When TiNbMo2 (space group Imm2) is calculated with MACE-MPA-0 (machine-learned potential), the lowest optical phonon frequency at Γ (imaginary shown as negative) is 170.3 cm^-1.

We ran SevenNet-0 (machine-learned potential) on WMo6 (space group R-3) and found that its lowest optical phonon frequency at Γ (imaginary shown as negative) is 79.12 cm^-1.

We ran PET-OMat-S (machine-learned potential) on RuNi7Si4 (space group C2/m) and found that its lowest optical phonon frequency at Γ (imaginary shown as negative) is 86.05 cm^-1.

When ordered In0.5Ga0.5Sb (space group No. 156) is calculated with SevenNet-0 (machine-learned potential), the lowest optical phonon frequency at Γ (imaginary shown as negative) is 41.33 cm^-1.